1. (10-11) hcp aluminium surface, 10.9 Å film: HSEsol calculated Eg 0.00 eV; vs observed: bulk Al (Fm-3m): band gap 0 eV (a metal, no gap)
2. (010) Co5 Cr1 surface in Cm, #8, 4.9 Å film: optB88-vdW (remark: doubtful) vacuum work function 4.36 eV
3. Au1 Cr1 Pd2 in P4/mmm, #123, Cu atom occupying an Au lattice site (CuAu), 1 in 8: r2SCAN meta-GGA electronic density of states near the Fermi level (within about 0.4 eV) 0.825 states/eV per atom, spin polarisation near the Fermi level 58.91 %, cell spin magnetic moment 29.18 Bohr magnetons, largest on-site spin moment 3.664 Bohr magnetons
4. Pb2CoWO6 (lead cobalt tungstate) in C2/m, #12, Nb atom occupying a W lattice site (NbW), 1 in 4: HSE06 hybrid DFT (remark: not the ground state) calculated maximum bandgap in the neighbourhood of the Fermi energy 2.358 eV, calculated highest occupied to lowest unoccupied eigenvalue gap 0.000 eV, cell spin magnetic moment 13 Bohr magnetons, largest on-site spin moment 2.876 Bohr magnetons
5. Cu1 Sb1 Ti1 in I4/mmm, #139: r2SCAN meta-GGA average volume per atom 17.2 Å^3/atom
6. HfNiP in Pnma, Y substituting for Hf, 1 in 8: r2SCAN meta-GGA a-axis length 6.326 Å, cell length b 3.712 Å, unit-cell edge length c 7.140 Å, average distance from the dopant site to its 11 nearest neighbors 2.826 Å, relative variation of the volume per atom 2.030 %
7. In3 Te4 in R-3m, #166, Ir atom occupying an In lattice site (IrIn) (site 2 of 2), 1 in 12: r2SCAN+rVV10 a-axis length 4.253 Å, unit-cell edge length c 40.56 Å, average distance from the dopant site to its 6 nearest neighbors 2.699 Å, relative variation of the volume per atom -2.447 %
8. Al1 Cu3 In2 Se6 in C2, #5: r2SCAN+D3(BJ) (remark: doubtful) one-third of the trace of the high-frequency dielectric tensor 7.414, long-wavelength refractive index n∞ averaged over polarisation directions 2.723